DFT results

TASK predicts that interstitial O near the interface of SiO2 on Si3N4 (5.8 Å into the amorphous SiO2 from interface 1, bonded to 1 O + 1 Si at charge 0, bonded to 2 Si at charge -2) (remark: one site in one model; shallow levels aren't counted; the defect moves or rebonds away from this site; its depth differs with its charge) has a stable charge state q for any EF in the a-Si3N4 gap of -2 e.